According to LDA, wurtzite GaN with La on 33.3% of the cation sites ((0001) film at -2% biaxial strain, one quasi-random Ga32La16N48 cell) (remark: not checked against measurements; functionals disagree widely) has an electromechanical coupling kt² of 0.3 %. According to RPBE//r2SCAN+rVV10, the reaction NH2(surface) + 1/2 Br2(g) → Br(surface) + 1/2 N2(g) + H2(g) on rearranged NH$_{2}$/NH-terminated amorphous Si$_{3}$N$_{4}$ after replacement of 1.7 NH$_{2}$/nm² with Br (A = 1.16 nm² per surface cell) (remark: not checked against measurements; its edge-sharing tetrahedra may be unusually reactive; one patch of a glass that a learned potential made) has a mean reaction energy (from zero up to this coverage) of -0.08 eV. According to B2GP-PLYP-D3(BJ)//ωB97X-D3(BJ), the gas-phase dissociative electron attachment e⁻ + GeCl2(OMe) → GeCl(OMe)⁻ + Cl (remark: not checked against measurements) has a thermochemical threshold energy at 0 K of 1.05 eV. According to r2SCAN, tin replacing tungsten in tungsten trioxide (P2$_{1}$/c) (remark: this charge state isn't settled) has a distance from the Sn atom to its nearest neighbour, O (charge +2) of 1.93 Å, a displacement of the Sn atom from the lattice site (charge +2) of 0.66 Å, a distance from the Sn atom to its nearest neighbour, O (charge +1) of 1.94 Å, a displacement of the Sn atom from the lattice site (charge +1) of 0.53 Å, a distance from the Sn atom to its nearest neighbour, O (charge -2) of 1.99 Å and a displacement of the Sn atom from the lattice site (charge -2) of 0.09 Å. At the r2SCAN level, an O atom (bonded to 4 In; 2.63 Å from the defect) at interstitial H (charge -1; as H on metal; nearest metals In at 1.9 Å, In at 1.9 Å, In at 2.5 Å, In at 2.8 Å and Zn at 3.3 Å) in amorphous oxide with a metal composition of In:Ga:Zn = 5:1:3 (remark: such values missed their lab check; a learned potential made the glass; usually not the lowest form at this charge) shows a quadrupole coupling C_Q of ¹⁷O of -2.17 MHz and a field-gradient asymmetry η of 0.69. At the PBEsol on r2SCAN+rVV10 geometries level, rutile TiO2 with 1 Mg for Ti and 1 O vacancy in 16 formula units (lowest arrangement found, stress-free, space group Cm, the ideal rutile cell's axes a ≤ b) (remark: not checked against measurements) shows a mean Born effective charge of Ti along a of 5.82 e, a mean Born effective charge of Ti along b of 5.82 e, a mean Born effective charge of Ti along c of 7.18 e, a mean Born effective charge of Mg along a of 2.45 e, a mean Born effective charge of Mg along b of 2.45 e and a mean Born effective charge of Mg along c of 2.34 e. According to r2SCAN+rVV10, the etch step (*O)3HfF + H2O(g) → (*O)2HfF(OH)···*OH (H2O adding across the Hf-O back bond; Hf in place of the reacting Si atom) on α-cristobalite SiO2(101) with 4.9 single silanols per nm² (1.63 nm² cell) has a length of the new Hf-O bond in the product of 2.01 Å and a length of the new O-H bond in the product of 0.99 Å. At the PBE0-D3(BJ)/SMD//B3LYP-D4 level, the aqueous-phase scission of the Si-O linkage by HCl in the Si(OSiH$_{3}$)$_{2}$(CH$_{3}$)-OSiH$_{3}$ cluster representing a low-κ SiCOH dielectric (3 extra explicit H2O, [preassociated etchant] = 1 M, direct route, no adduct) (remark: this method missed its lab check) shows a Gibbs energy barrier at 25 °C (largest rise from the reactants or any minimum reached first) of 98.3 kJ/mol and a log10 of the Eyring rate per bond in s⁻¹ (25 °C, 1 mol/L of preassociated etchant) of -4.4. According to r2SCAN+rVV10//rev-vdW-DF2, the elementary step HCOOH* + O* ⟶ HCOO* + OH* on O-precovered Mo(110) at 10.7 O per nm² (lateral cell area: 1.12 nm²) (remark: not checked against measurements; the layer rearranges into a lower form than its reference; the layer has a lower arrangement that the search missed) has a reaction energy (each species adsorbed separately) of -0.64 eV. At the HSE06 level, the hydrogen–carbon complex (H$_\text{i}$–C$_\text{O}$) in m-hafnium oxide (on O bonded to 4 Hf at 2.20 Å on average, magnetization 1 μB per cell at charge 0 and 0 μB per cell at charge -1, not the lowest-energy form at charge 0) (remark: one charge is never the lowest (negative U); such energies were too low in their lab check) shows a vertical emission energy if radiative (electron capture at charge 0) of 2.06 eV and a vertical photoionization energy (electron release from charge -1) of 4.16 eV. According to harmonic transition-state theory on r2SCAN+rVV10//rev-vdW-DF2, the detachment of the hexafluoroacetylacetonato ligand from Ru(hfac)(CO) to form Ru(CO) on Ru(0001) (reactant and both products adsorbed) (hfac: hexafluoroacetylacetonate) (remark: the same calculation in rev-vdW-DF2 missed its lab check on barriers; the saddle has no imaginary mode on a rigid slab) has a log10 of the forward rate constant in s⁻¹ (200 °C) of 5.4, a log10 of the forward rate constant in s⁻¹ (300 °C) of 6.7, a log10 of the forward rate constant in s⁻¹ (400 °C) of 7.6 and a log10 of the backward rate constant in s⁻¹ (300 °C, per site at unit coverages) of 7.6. According to ωB97M-V without VV10//ωB97X-D3(BJ), gaseous HfCl2(OH)2 (name: dichlorodihydroxohafnium) (remark: not checked against measurements) has a mean static electronic polarizability of 11.0 Å³. At the binary-encounter-Bethe (BEB) theory on Hartree-Fock orbitals with an ωB97M-V threshold level, gaseous Mo(NtBu)(NH2)2 (name: diamido(tert-butylimido)molybdenum) (remark: not checked against measurements; Hartree-Fock's electronic state may differ from DFT's; a ground state's spin is unsure) shows an electron-impact ionization rate coefficient (Maxwellian electrons, kT = 2 eV) of 1.7e-15 m³/s, an electron-impact ionization rate coefficient (Maxwellian electrons, kT = 3 eV) of 8.2e-15 m³/s, an electron-impact ionization rate coefficient (Maxwellian electrons, kT = 5 eV) of 3.9e-14 m³/s and an electron-impact ionization rate coefficient (Maxwellian electrons, kT = 10 eV) of 1.7e-13 m³/s. According to r2SCAN, interstitial aluminum in AlSc (Pm$\bar{3}$m) (remark: a host atom left its site as it relaxed; may depend on the cell's size; another form has nearly the same energy) has a relaxation volume (216-site supercell) of 35.5 Å³ and a distance from the defect atom to the nearest Al atom of 2.29 Å. At the RPBE on rescaled r2SCAN geometries level, a free-standing [100] nanowire (d = 1.21 nm) of cobalt monosilicide (P2$_{1}$3) (48-atom Co$_{24}$Si$_{24}$ repeat unit, axial transport at 300 K) (remark: not checked against measurements; functionals differ widely on its moments; the k-mesh may miscount a channel) shows a ballistic conductance of 2.65 G₀, a ballistic conductance per cross-sectional area of 0.172 ×10¹⁵ S/m², a ratio to the bulk's ballistic conductance per area of 2.29, a ratio to the bulk's conductivity (at the same constant relaxation time) of 1.64 and a share of the ballistic conductance in the majority spin channel of 48 %. At the r2SCAN+rVV10//rev-vdW-DF2 level, the reaction Ir(C2H5)F5* → Ir(C2H4)F5* + H* on Al/Ir-terminated IrAl(110) (remark: the same calculation in rev-vdW-DF2 missed its lab check; the path may rise further; only an estimate, as no saddle converged; further bonds break past the saddle) shows an activation barrier from the adsorbed reactant of 0.08 eV.